{"formula": "Y4Au3Zn", "sg": "#25", "case": "neutral native zinc interstitial (Zn_i), 32-atom cell, from the pure elements", "xc": "PBEsol", "formation energy [eV]": 0.65}
{"formula": "V3AsN", "sg": "#63", "case": "(110) surface, 5.9 Å film", "xc": "r2SCAN+D3(BJ)-ATM", "vacuum work function [eV]": 3.86}
{"formula": "Sr2CuP2O8", "sg": "C2/m", "case": "(001) surface, 18.8 Å film", "xc": "HSE06", "remark": "not the ground state", "calculated energy gap [eV]": 3.62}
{"formula": "Pd9Sn2Bi", "sg": "P4/mmm", "case": "neutral Sn-on-Pd antisite (site 3 of 4), 24-atom cell", "xc": "PBEsol", "near-Fermi-level density of states (DOS, window half-width ≈ 0.4 eV) [states/eV per atom]": 0.532}
{"formula": "Si31Cl", "sg": "#160", "xc": "PBEsol", "remark": "doubtful", "largest on-site spin moment [μB]": 0.025}
{"formula": "Zn2AlNO2", "sg": "#36", "case": "lead incorporated on the aluminum sublattice (PbAl), 1 in 6", "xc": "SCAN+rVV10", "remark": "doubtful: it includes the strain energy of another functional's geometry", "substitutional energy [eV]": 6.90}
{"formula": "PdAu5InSb", "sg": "#38", "xc": "MACE-MPA-0 (machine-learned potential)", "incompressibility [GPa]": 105}
{"formula": "W2Nb2VCr3C6", "sg": "Pm", "xc": "r²SCAN", "density ρ [g/cm3]": 9.465, "average nearest-neighbor distance ⟨dNN⟩ [Å]": 2.046, "a-axis lattice constant [Å]": 5.147, "b lattice parameter [Å]": 2.968, "c lattice constant [Å]": 9.693, "conventional unit cell angle β [°]": 99.48}
{"formula": "Hf4ZrS5Se5", "sg": "P3m1", "case": "I substituting for S (site 2 of 5), 1 in 15", "xc": "r2SCAN+rVV10", "calculated HOMO-LUMO gap [eV]": 0.000}
{"formula": "Y3CuSnS7", "sg": "P63", "case": "P substituting for S (site 1 of 3), 1 in 14", "xc": "r2SCAN+D3(BJ)-ATM", "remark": "doubtful: the moment doesn't fit the electron count, so bands are partly filled on this k-mesh", "net spin magnetisation per cell [μB]": 0.794, "largest on-site spin moment [μB]": 0.207}
{"formula": "CrPdAs", "sg": "#62", "xc": "r²SCAN", "net spin moment [μB/atom]": 1.05}
{"formula": "PtPd5Cu6", "sg": "#65", "xc": "r²SCAN", "near-Fermi-level density of states (DOS, window half-width ≈ 0.4 eV) [states/eV per atom]": 1.044}